DFT results

[r²SCAN] cubic TiFeRhGe (space group F-43m): unscreened plasma energy of free electrons = 2.77 eV, lowest plasmon = 18.87 eV, sunlight absorbed by an opaque piece = 49 %, daylight through a 10 nm film = 23 %, mean interband ε2 from 800 to 2500 nm = 27
[r²SCAN] YNbO2(TeO3)2 (space group Cmce): electrons per atom (filled shells, Te 5p) = 1.9, band centre from the valence band top (filled shells, Te 5p) = -4.51 eV, electrons per atom (filled shells, O 2p) = 4.9, band centre from the valence band top (filled shells, O 2p) = -2.78 eV
[r²SCAN] orthorhombic CaAg4Zn (space group Pmma): plasma frequency = 5.13 eV, rms Fermi velocity = 7.50 ×10⁵ m/s, resistivity times mean free path = 15.0 ×10⁻¹⁶ Ω m², lowest plasma frequency = 4.04 eV, highest plasma frequency = 5.77 eV, resistivity times mean free path along best axis = 12.8 ×10⁻¹⁶ Ω m²
[r²SCAN] orthorhombic La2Al2Si (space group Cmcm): log moment slope with log volume = -0.06, hydrostatic bulk modulus = 68.1 GPa